DFT results

gaseous VH(NHMe)3 (name: hydridotris(methylamido)vanadium) was studied in ωB97X-D3(BJ), where its Hirshfeld spin population on each methylamido ligand equals -0.01.